Calculated properties

compound; space group; system; method; E_f [eV per atom]; expt.
Ir2 Sn3 Te3; #148; -; r²SCAN; -0.42; -
Ba1 Ge1 O6 Te1; #149; -; r²SCANh; -1.96; -
CrVO4-type InPO4; -; -; r²SCAN+U; -2.35; -
Na5AuBi2; I4/mcm; -; r²SCAN+rVV10; -0.29; -
Pb1 Se2 Sn1; #31; -; r²SCANh; -0.55; -
Cs2 I6 Pb1 Sn1; #225; -; HSE06; -1.07; -
Li3Ga2; R-3m; -; r²SCAN; -0.35; -
natisite-type Li2TiSiO5; -; -; r²SCAN+U; -2.98; -
Ag1 Cl6 K2 V1; #12; -; r²SCAN+rVV10; -1.74; -
CoFeS2; I-42d; -; r²SCAN; -0.51; -
Ag1 Cl3 Cs1; #140; -; r²SCAN; -1.34; -
Si1 Ta2; #62; -; PBE; -0.54; Si1 Ta2 (I4/mcm): formation enthalpy -125.5 kJ/mol (298 K)
NaB2F7; P21212; -; PBE; -2.90; -
Al2 Be1 Te4; #82; -; r²SCAN+rVV10; -0.51; -
Co1 Nb1 O4; #109; -; r²SCAN; -2.17; -
Na2ThGeSe4; P2/m; -; r²SCAN+rVV10; -1.33; -
A15 Ti3Pd; -; -; r²SCAN; -0.34; -
C5 Sc2 Ta3; #166; -; PBE; -0.69; -
Ag1 O4 V1 Zn1; #7; -; r²SCAN; -1.79; -
Au4 Cu1 K1 S3; #72; -; r²SCAN+rVV10; -0.28; -
Cu1 Fe1 Mn1 O4; #74; -; r²SCAN+U; -1.52; -
Al1 Au1 S2; #122; -; HSE06; -0.71; -
ScAg2Si2; I4/mmm; no spin; r²SCAN; -0.25; -
Mn1 O1; #66; -; r²SCAN+U; -1.73; Mn1 O1 (cubic, Fm-3m): formation enthalpy -385 kJ/mol (298 K)